Computed values

Rh₃Ca₂Ge in R3̄m was studied in r²SCAN, where its N(EF) equals 0.48 per eV per atom.
Within r²SCAN, GaCuHfGe in P4/nmm is found to have a N(EF) of 0.42 per eV per atom.
TiSc₃ in Pmm2 was studied in r²SCAN, where its N(EF) equals 1.04 per eV per atom.
Within r²SCAN, Sn₃AuAg in C2/c is found to have a N(EF) of 0.33 per eV per atom.
U₂K₅Cl₁₂ in C2/m was studied in r2SCAN+U, where its N(EF) equals 0.58 per eV per atom.
Ni₄Co₄Fe in I4/mmm was studied in r²SCAN, where its N(EF) equals 0.96 per eV per atom.
InZn₂Sr₄ in R3̄m was studied in r²SCAN, where its N(EF) equals 0.78 per eV per atom.
ScZr2 in Cmcm was studied in r²SCAN, where its N(EF) equals 0.82 per eV per atom.
Pd₂IrHf in P4/mmm was studied in r²SCAN, where its N(EF) equals 0.72 per eV per atom.
Ba8Rh3Pd in R-3m was studied in r2SCAN+rVV10, where its N(EF) equals 0.70 per eV per atom.
Within r²SCAN, Au₂Ir₂La₅ in Cmce is found to have a N(EF) of 0.97 per eV per atom.
Within r²SCAN, Fe2Co5Ge in Pbam is found to have a N(EF) of 0.57 per eV per atom.
Within r²SCAN, TlYLi₂ in Fm3̄m is found to have a N(EF) of 0.20 per eV per atom.
Pt₃RuY₂Ge₄ in P4̄m2 was studied in r²SCAN, where its N(EF) equals 0.34 per eV per atom.
NiTi₂ in I4/mcm was studied in r²SCAN, where its N(EF) equals 0.97 per eV per atom.
Within r²SCAN, Rh₃Co₂V₃ in Pmmm is found to have a N(EF) of 0.67 per eV per atom.
Within r²SCAN, Pt₂Mg₈Si in Immm is found to have a N(EF) of 0.35 per eV per atom.
Al₈ScCa₃ in P3m1 was studied in r²SCAN, where its N(EF) equals 0.48 per eV per atom.
Pt₂Rb₄AsP in Amm2 was studied in r2SCAN+rVV10, where its N(EF) equals 0.19 per eV per atom.
SnPd₅Ti in P4/mmm was studied in r²SCAN, where its N(EF) equals 0.22 per eV per atom.
Within r²SCAN, In₃PdSr₃ in C2/m is found to have a N(EF) of 0.55 per eV per atom.
Within r²SCAN, YGaSi in P63/mmc is found to have a N(EF) of 0.19 per eV per atom.
Within r²SCAN, Rh₆MoV₃ in P2₁/m is found to have a N(EF) of 0.80 per eV per atom.
Within r²SCAN, IrRhP in F4̄3m is found to have a N(EF) of 0.27 per eV per atom.
PtPd₂Ge in P4/mmm was studied in r²SCAN, where its N(EF) equals 0.25 per eV per atom.
Within r²SCAN, EuMgGe in Pnma is found to have a N(EF) of 0.41 per eV per atom.
In₂Cu₄Sr in I4/mcm was studied in r²SCAN, where its N(EF) equals 0.45 per eV per atom.
Within r²SCAN, Co₂Y₂La in C2/c is found to have a N(EF) of 0.91 per eV per atom.
Within r2SCAN+rVV10, ZrLa₄As₅ in I4 is found to have a N(EF) of 0.24 per eV per atom.
Ga₂Zn₄Ba₃ in C2/m was studied in r²SCAN, where its N(EF) equals 0.80 per eV per atom.
Within r2SCAN+U, Ti₂Cu₂Eu₂Ba₂O₁₁ in P4/mmm is found to have a N(EF) of 0.31 per eV per atom.
Within r2SCAN+rVV10, MoTa₂Te₂S₄ in P3m1 is found to have a N(EF) of 0.58 per eV per atom.